## Sr2ZnCdO2Te2 in Cm
DFT (PBEsol) results
relative permittivity εr (electronic contribution, averaged over directions): 6.089
directionally averaged long-wavelength refractive index: 2.468

## rubidium lead tribromide (RbPbBr₃) in No. 62
DFT (r2SCAN) results
relative permittivity εr (electronic contribution, averaged over directions): 3.694
directionally averaged long-wavelength refractive index: 1.922

## K2H2I3Br in P3m1
DFT (r2SCAN) results
relative permittivity εr (electronic contribution, averaged over directions): 2.560
directionally averaged long-wavelength refractive index: 1.600
birefringence n∥ − n⊥ relative to the optic axis: 0.329

## isokite (CaMgPO₄F)
DFT (PBEsol) results
relative permittivity εr (electronic contribution, averaged over directions): 2.789
directionally averaged long-wavelength refractive index: 1.670
measured: refractive index = 1.594 (isokite, at 589 nm, monoclinic)

## BaO in F-43m
DFT-LDA results
relative permittivity εr (electronic contribution, averaged over directions): 3.972
directionally averaged long-wavelength refractive index: 1.993
birefringence n∥ − n⊥ relative to the optic axis: 0.000
measured: BaO (cubic, Fm-3m): refractive index = 1.9841 (single crystal, at 589 nm, 298 K); BaO (rocksalt, Fm-3m): electronic permittivity = 3.83

## SrPbSn₂O₆ in No. 146
DFT (r2SCAN) results
relative permittivity εr (electronic contribution, averaged over directions): 4.269
directionally averaged long-wavelength refractive index: 2.066
birefringence n∥ − n⊥ relative to the optic axis: -0.027

## InGaScAsS₃ in No. 8
DFT (r2SCAN) results
remark: doubtful
relative permittivity εr (electronic contribution, averaged over directions): 6.183
directionally averaged long-wavelength refractive index: 2.487

## rubidium hexafluorotantalate (RbTaF₆) in No. 225, uniaxial strain ε = +3% along [111]
DFT-LDA results
relative permittivity εr (electronic contribution, averaged over directions): 1.708
directionally averaged long-wavelength refractive index: 1.307
birefringence n∥ − n⊥ relative to the optic axis: 0.002

## MgGa₄P₄S in No. 160
r2SCAN+D3(BJ)-ATM results
relative permittivity εr (electronic contribution, averaged over directions): 8.093
directionally averaged long-wavelength refractive index: 2.845

## Sc₂HfO₅ in No. 15
r2SCAN+D3(BJ)-ATM results
relative permittivity εr (electronic contribution, averaged over directions): 4.259
directionally averaged long-wavelength refractive index: 2.064

## AlGa₂P₂Sb in No. 8, (100) plane strained biaxially by +1%
DFT (r2SCAN) results
remark: doubtful
relative permittivity εr (electronic contribution, averaged over directions): 10.32
directionally averaged long-wavelength refractive index: 3.212

## K₂ScInCl₆ in No. 148
DFT (r2SCAN) results
relative permittivity εr (electronic contribution, averaged over directions): 3.072
directionally averaged long-wavelength refractive index: 1.753
birefringence n∥ − n⊥ relative to the optic axis: -0.031